the reaction Mo(N(CH3)2)4* + H* → Mo(N(CH3)2)3* + HN(CH3)2* on Mo(110) precovered with 11.4 H per nm², 1.75 nm² cell by optB88-vdW//rev-vdW-DF2 (remark: the same calculation in rev-vdW-DF2 missed its lab check on clean surfaces' barriers; the clean surface's cell may differ in width) => transition-state destabilisation relative to the clean surface, both energies referenced to the gas (positive = less stable) 1.03 eV
reaction Ni(CO)4* → Ni(CO)3* + CO* on Al/Ni-terminated NiAl(110) precovered with 5.3 CH3 per nm², surface cell area 0.94 nm² by r2SCAN+rVV10//rev-vdW-DF2 (remark: the same calculation in rev-vdW-DF2 missed its lab check on clean surfaces' barriers; counts from the reactant's rearranged layer; the top may be too high, as its layer is in a higher form than the reactant's; it binds differently on the clean surface; the top lies below the separated reactants or products) => transition-state destabilisation relative to the clean surface, both energies referenced to the gas (positive = less stable) 0.05 eV
reaction dmap* → CH3N(CH3)CH2C(CH3)O* + H* on Ni/Si-terminated NiSi(111) precovered with 10.4 O per nm², 1.16 nm² cell, dmap: 1-dimethylamino-2-propoxide by RPBE//rev-vdW-DF2 (remark: the layer has a lower arrangement that the search missed; the surface itself rearranges; the layer rearranges into a lower form than its reference; the search may have missed a lower arrangement of the layer; may include a further rebuilding of the surface) => transition-state destabilisation relative to the clean surface, both energies referenced to the gas (positive = less stable) 0.35 eV
N$_2$H$_4$* dissociation to NH$_2$NH* and H* on the PhEt-covered Ru(0001) surface (1.3 PhEt/nm²), 1.59 nm² cell, PhEt: ethylbenzene by RPBE//rev-vdW-DF2 (remark: the clean surface's cell may differ in width) => transition-state destabilisation relative to the clean surface, both energies referenced to the gas (positive = less stable) 0.57 eV
reaction SiCl* → Cl* + Si* on Si-terminated tetragonal MoSi2(112) precovered with 4.8 Si per nm², surface cell area 1.24 nm² by r2SCAN+rVV10//rev-vdW-DF2 (remark: the same calculation in rev-vdW-DF2 missed its lab check on clean surfaces' barriers; the barrier may be far too high, as the path may not begin at the reactant's lowest pose; the surface itself rearranges; a lower path, on which other bonds change too, may exist; the clean surface's value is doubtful) => transition-state destabilisation relative to the clean surface, both energies referenced to the gas (positive = less stable) 0.16 eV
reaction Cu(acac)2* → Cu(acac)* + acac* on Al-terminated θ-CuAl2(001) precovered with 1.6 acac per nm², 1.83 nm² cell, acac: acetylacetonate by r2SCAN+rVV10//rev-vdW-DF2 (remark: the same calculation in rev-vdW-DF2 missed its lab check on clean surfaces' barriers; the barrier may be far too high, as the path may not begin at the reactant's lowest pose; the saddle has no imaginary mode on a rigid slab; the surface itself rearranges; the clean surface's value is doubtful; it binds differently on the clean surface) => transition-state destabilisation relative to the clean surface, both energies referenced to the gas (positive = less stable) 0.58 eV
the reaction O2* → 2 O* on Rh(111) precovered with 1.9 (Cp) per nm², 1.57 nm² cell by rev-vdW-DF2 (remark: this method missed its lab check on clean surfaces' barriers; the clean surface's value is doubtful; the clean surface's cell may differ in width) => transition-state destabilisation relative to the clean surface, both energies referenced to the gas (positive = less stable) -0.25 eV
reaction Ir(acac)(CO)2* → Ir(CH3C(O)CC(CH3)O)(CO)2* + H* on Ir(111) precovered with 5.6 CO per nm², 1.61 nm² cell, acac: acetylacetonate by optB88-vdW//rev-vdW-DF2 (remark: the same calculation in rev-vdW-DF2 missed its lab check on clean surfaces' barriers; the clean surface's cell may differ in width) => transition-state destabilisation relative to the clean surface, both energies referenced to the gas (positive = less stable) 0.96 eV
reaction SiH3Cl* → SiH3* + Cl* on Si-terminated C54-TiSi2(111) precovered with 10.3 Cl per nm², surface cell area 1.36 nm² by r2SCAN+rVV10//rev-vdW-DF2 (remark: the same calculation in rev-vdW-DF2 missed its lab check on clean surfaces' barriers; the layer has a lower arrangement that the search missed; the barrier may be too high, as the path starts above the reactants' lowest state; the surface itself rearranges; counts from the reactant's rearranged layer; the top may be too high, as its layer is in a higher form than the reactant's; may include a further rebuilding of the surface; the clean surface's value is doubtful) => transition-state destabilisation relative to the clean surface, both energies referenced to the gas (positive = less stable) 2.16 eV
reaction SiH3CH3* → CH3* + SiH3* on Si-terminated IrSi(011) (axes b < a < c) precovered with 3.2 (Cp) per nm², surface cell area 1.57 nm² by RPBE//rev-vdW-DF2 (remark: only an estimate, as no saddle converged; the clean surface's cell may differ in width; it binds differently on the clean surface) => transition-state destabilisation relative to the clean surface, both energies referenced to the gas (positive = less stable) 1.50 eV
reaction Si3H8* → SiH3SiHSiH3* + H* on Ru/Si-terminated CsCl-type RuSi(110) precovered with 1.2 dmbd per nm², 1.7 nm² cell, dmbd: 2,3-dimethylbutadiene by RPBE//rev-vdW-DF2 (remark: the surface itself rearranges; the clean surface was searched harder than the layer; the clean surface's cell may differ in width) => transition-state destabilisation relative to the clean surface, both energies referenced to the gas (positive = less stable) 0.45 eV